Simulation summary

With r²SCAN, we obtain for interstitial H near the interface of amorphous Y2O3 on amorphous SiO2 (3.8 Å into the amorphous Y2O3 from interface 1, bonded to 1 O at charge +2, bonded to 3 Y at charge -1) (remark: one site in one model; the glass itself may hold the carrier; includes a wider rearrangement of the stack; a charge may be bound only by the small cell; its depth differs with its charge; the same calculation in HSE06 missed its lab check) a transition level above valence band of amorphous Y2O3 (+2/+1) of 0.09 eV. Calculations on diffusion of Zn-site Cu via Zn vacancies in zinc-blende ZnS (path: the lowest for long-range travel, charge -3) with HSE (remark: the pair may not be bound; not checked against measurements) yield a lowest principal value of the saddle's elastic dipole less the ground state's orientation average (positive if it expands the crystal) of -3.7 eV, a middle principal value of the saddle's elastic dipole less the ground state's orientation average (positive if it expands the crystal) of -0.9 eV and a highest principal value of the saddle's elastic dipole less the ground state's orientation average (positive if it expands the crystal) of 2.8 eV. Calculations on an O atom (bonded to 2 Ga and 1 Zn; 3.37 Å from the defect) at interstitial H (charge -1; as a hydroxyl; nearest metals Ga at 2.4 Å, Ga at 2.5 Å, Zn at 2.8 Å, Ga at 2.9 Å and Ga at 3.0 Å) in gallium zinc oxide (amorphous, 5 Ga per 1 Zn) with HSE06 on r²SCAN geometries (remark: such values missed their lab check; a learned potential made the glass; metals trap two of the electrons; includes a lasting rearrangement of the glass) yield a quadrupole coupling C_Q of ¹⁷O of 5.91 MHz. Calculations on a vacancy of Mo beside O on Te's site in free-standing monolayer 2H-MoTe2 with HSE (remark: not checked against measurements) yield a binding energy (positive if they attract) (between neutral defects) of 0.28 eV. With harmonic transition-state theory on RPBE//rev-vdW-DF2, we obtain for the reaction TaCp2(NH)* + H* → TaCp(NH)* + CpH* on N-terminated ε-TaN(10-11) (remark: the barrier may be far too high, as the path may not begin at the reactant's lowest pose; the path's real top is probably higher; only an estimate, as no saddle converged) a log10 of the forward rate constant in s⁻¹ (200 °C, per site at unit coverages) of -0.2, a log10 of the forward rate constant in s⁻¹ (300 °C, per site at unit coverages) of 2.7, a log10 of the forward rate constant in s⁻¹ (400 °C, per site at unit coverages) of 4.8 and a log10 of the backward rate constant in s⁻¹ (300 °C, per site at unit coverages) of -0.5. Calculations on tetragonal SrTiO₃(001) in a reconstructed, hydroxylated SrO-terminated form with OH shared between two Sr and lattice OH, after adsorption of 6.6 HF nm⁻² (lateral cell area of 1.21 nm²) with r²SCAN+rVV10 (remark: a rebuilt layer, which a real surface needn't reach) yield a mean Bader charge before the modification (surface Ti bonded to 1 F of the added atoms) of 2.33 e, a mean Bader charge after the modification (surface Ti bonded to 1 F of the added atoms) of 2.32 e, a mean length of the intact back bonds to O before the modification (surface Ti bonded to 1 F of the added atoms) of 1.930 Å and a mean length of the intact back bonds to O after the modification (surface Ti bonded to 1 F of the added atoms) of 1.920 Å. With binary-encounter-Bethe (BEB) theory on G0W0 levels//ωB97X-D3(BJ), we obtain for gaseous PH(NEt2)2 (name: bis(diethylamino)phosphine) (remark: not checked against measurements) an electron-impact ionization rate coefficient (Maxwellian electrons, kT = 2 eV) of 1.1e-15 m³/s, an electron-impact ionization rate coefficient (Maxwellian electrons, kT = 3 eV) of 7.5e-15 m³/s, an electron-impact ionization rate coefficient (Maxwellian electrons, kT = 5 eV) of 4.6e-14 m³/s and an electron-impact ionization rate coefficient (Maxwellian electrons, kT = 10 eV) of 2.3e-13 m³/s. With r²SCAN ΔSCF on HSE06 geometries, we obtain for a C atom (bonded to 1 C at 1.66 Å and 3 Si at 1.91 to 1.94 Å; bonded to the added C; 6.4 Å into the 4H-SiC from the interface at the Si face (0001) of 4H-SiC) at C on Si's site (charge 0; 5.8 Å into the 4H-SiC from the interface at the Si face (0001) of 4H-SiC) in a stack of SiO₂ on the (0001) and (000-1) surfaces of 4H-SiC (remark: atoms' shifts narrowly missed their lab check; one small model of the interface) a core-level C 1s binding-energy shift (relative to the mean line inside the 4H-SiC without the defect) of 0.61 eV. Calculations on a Si dangling bond (backed by two Si and one Ge, a centre of the Pb family) near the interface of SiO₂ on Si₀.₅Ge₀.₅(001) strained to the silicon lattice (0.9 Å into the Si0.5Ge0.5 from interface 1, total charge 0, reaction: Si• + NH3 → Si-NH2 + H) with LC-ωPBE + transition-state theory with a kT/h prefactor (remark: one path at one site in one model; the bonds that change differ from those named; the released atom ends up bonded, not free; may include a change elsewhere in the stack; the products have a lower arrangement; not checked against measurements) yield a log10 of the zero-point-corrected reverse rate per second (at 125 °C) of 3.2 and a log10 of the zero-point-corrected reverse rate per second (at 400 °C) of 7.4. Calculations on a restructured bare (001) surface of monoclinic ZrO₂ following uptake of 8.4 HBr per nm² (lateral cell area of 1.07 nm²) with r²SCAN+rVV10 (remark: a rebuilt layer, which a real surface needn't reach; from a provisional projection) yield a mean Br-Zr ICOHP (added Br bonded to 1 Zr) of -3.71 eV and a mean Br-Zr bond order ICOBI (added Br bonded to 1 Zr) of 0.76. Calculations on a Ga atom (neighbours O at 1.82, 1.85 and 1.91 Å; H at 1.60 Å; nearest metal In at 2.94 Å; 1.6 Å from the defect) at an O vacancy holding one H (charge 0; as H on metal; the missing O was bonded to 1 In and 2 Ga; nearest metals Ga at 2.0 Å, Ga at 2.3 Å, In at 2.4 Å, In at 2.7 Å and In at 3.5 Å) in indium gallium oxide (amorphous, 1 In per 1 Ga) with LAK on r²SCAN geometries (remark: a learned potential made the glass; this form is never the stable one in HSE06) yield a net s spin on the atom (in its PAW sphere) of 0.008 electrons, a net p spin on the atom (in its PAW sphere) of 0.010 electrons and a net d spin on the atom (in its PAW sphere) of 0.002 electrons. Calculations on an ordered monolayer of the thiol C6H6S (R-SH → RS* + H*, R = phenyl, H* on a surface anion) on bare GeO₂(110) in the rutile structure with r²SCAN+rVV10 on rev-vdW-DF2 geometries (remark: not checked against measurements; sensitive to the slab's thickness; a small difference, which magnifies errors) yield a reaction energy per added molecule (on going from 2.80 to 3.74 per nm², negative if favourable) of -0.3 eV. Calculations on cleavage on the (111) plane of BAs (boron arsenide) (F-43m) (cleavage between adjacent B and As planes spaced 2.07 Å apart) with HSE06 on r²SCAN geometries (remark: not checked against measurements; may depend on the slab's thickness) yield a relaxed work of separation (both faces together, in the 1×1 cell) of 4.39 J/m². With PBEsol on rescaled r²SCAN geometries, we obtain for a free-standing 1.07 nm diameter [2-1-10] nanowire of TaSi2 (P6222) (30 atoms per repeat, as Ta10Si20) (remark: this method missed its lab check on elements' work functions; partly reconstructed from the ideal cut) a work function of 4.46 eV. Calculations on Zn,Mo-codoped polar orthorhombic ZrO₂ (Pca2₁) with 6.25% Zn and 6.25% Mo on the cation sites (0 GPa, one Zr₂₈Zn₂Mo₂O₆₄ quasirandom supercell, spatially uniform +P to −P switching, tetragonal pathway) with r²SCAN+rVV10 (remark: not checked against measurements; probably an upper bound; the tetragonal structure is distorted) yield a switching barrier of 16.9 meV per formula unit. With LAK on r²SCAN geometries, we obtain for an H atom (neighbours Zn at 1.80 Å (which has 4 O), In at 1.97 Å (5 O), In at 2.34 Å (5 O); nearest O at 2.27 and 2.35 Å) at an O vacancy holding one H (charge 0; as H on metal; the missing O was bonded to 1 In, 2 Ga and 1 Zn; nearest metals Ga at 1.8 Å, In at 1.9 Å, Zn at 2.6 Å, Ga at 2.6 Å and In at 3.6 Å) in amorphous In-Ga-Zn oxide (In:Ga:Zn = 1:2:1) (remark: not checked against measurements; a learned potential made the glass; this form is never the stable one in HSE06) an isotropic ¹H hyperfine coupling of 102 MHz, a principal ¹H hyperfine value (smallest in size) of 99.0 MHz, a principal ¹H hyperfine value (middle in size) of 99.0 MHz and a principal ¹H hyperfine value (largest in size) of 107 MHz. With r²SCAN+rVV10, we obtain for the reaction O-H* + O-Ti(NEtMe)3* → (O)2Ti(NEtMe)2* + HNEtMe (later ligand exchange; following O-H* + Ti(NEtMe)4 → O-Ti(NEtMe)3* + HNEtMe; the grafted Ti is bonded to one O of the surface) on hydroxylated anatase TiO2(001), with 4.7 terminal OH per nm² (1.28 nm² cell) (remark: this method missed its lab check on barriers; may be largely strain; the forward barrier counts from a state in which a bond has already changed; the starting surface has a lower form) an activation barrier (from an intermediate) of 0.13 eV, a reverse barrier (from an intermediate) of 0.32 eV and an overall barrier (largest rise from any state to a later one, desorption included) of 0.32 eV. With transition-state theory with Eckart tunneling on PW6B95-D3(BJ)//ωB97X-D3(BJ), we obtain for the gas-phase protolysis Ta(N(CH3)2)5 + N2H4 → Ta(N(CH3)2)4(NH2NH) + HN(CH3)2 (remark: the same calculation in ωB97M-V missed its lab check on rates) a log10 of the rate constant in cm³ molecule⁻¹ s⁻¹ (100 °C, high-pressure limit) of -19.1, a log10 of the rate constant in cm³ molecule⁻¹ s⁻¹ (200 °C, high-pressure limit) of -18.4, a log10 of the rate constant in cm³ molecule⁻¹ s⁻¹ (300 °C, high-pressure limit) of -17.9 and a log10 of the rate constant in cm³ molecule⁻¹ s⁻¹ (400 °C, high-pressure limit) of -17.4. With r²SCAN+rVV10, we obtain for Ba-doped antipolar orthorhombic Pbca Hf₀.₂₅Zr₀.₇₅O₂ with 6.25% Ba on the cation sites and 3.12% charge-compensating O vacancies on the O sites (zero external stress, random alloy modelled by one Zr₂₃Hf₇Ba₂O₆₂ SQS) (remark: not checked against measurements) an energy relative to the polar Pca21 phase of -23.8 meV per formula unit. Calculations on an O atom (bonded to 2 In and 2 Zn; 2.84 Å from the defect) at an O vacancy holding one H (charge -1; as H on metal; the missing O was bonded to 2 In and 2 Zn; nearest metals Zn at 1.9 Å, In at 2.1 Å, Zn at 2.4 Å, In at 2.5 Å and Zn at 2.9 Å) in indium zinc oxide (amorphous, 1 In per 2 Zn) with HSE06 on r²SCAN geometries (remark: such values missed their lab check; a learned potential made the glass; it may ionize in a larger cell; metals trap two of the electrons, and in HSE06 such forms are almost never as stable as charge +1; includes a lasting rearrangement of the glass) yield a quadrupole coupling C_Q of ¹⁷O of -2.17 MHz. With r²SCAN+rVV10//rev-vdW-DF2, we obtain for CH₃CH₂OH* → CH₂CH₂OH* + H* on Ru(0001) precovered with 5.9 Cl/nm² (simulation cell of 1.02 nm² in the surface plane) (remark: the same calculation in rev-vdW-DF2 missed its lab check on clean surfaces' barriers; the barrier may be too high, as the path starts above the reactants' lowest state) an activation barrier from the adsorbed reactant of 0.82 eV, a reverse activation barrier from the separately adsorbed products of 0.64 eV and an energy of the transition state less that on the clean surface, both relative to the gas of 0.12 eV. With GGA-PBEsol, we obtain for AlN with dual cation substitution by Mg (8.33%) and Ge (8.33%) in the layered-hexagonal (h-BN-type) phase, layers held planar (zero external stress, random alloy modelled by one Al₄₀Mg₄Ge₄N₄₈ SQS) (remark: not checked against measurements) an energy relative to the wurtzite phase of 191.9 meV per formula unit. Calculations on an O atom (bonded to 3 In and 1 Ga; 3.65 Å from the defect) at interstitial H (charge +1; as a hydroxyl; nearest metals In at 2.3 Å, Ga at 2.4 Å, Ga at 2.7 Å, In at 3.0 Å and In at 3.2 Å) in indium gallium oxide (amorphous, 2 In per 1 Ga) with LAK on r²SCAN geometries (remark: such values missed their lab check; a learned potential made the glass) yield a quadrupole coupling C_Q of ¹⁷O of 2.92 MHz. With DD-PBE0 on HSE06 geometries, we obtain for a Tc-for-Si substitution (Tc_Si) in 4H-silicon carbide (4H polytype, charge 0, spin 1/2, on the quasi-cubic site of Si, about C1 symmetry, nucleus: Si with 4 C at 1.87 to 1.89 Å, 3.12 Å from the atom with the most spin) (remark: the isotropic part lacks core polarization) an isotropic ²⁹Si hyperfine coupling a of -36.9 MHz and an axial ²⁹Si hyperfine coupling b (A∥ = a + 2b) of -3.14 MHz.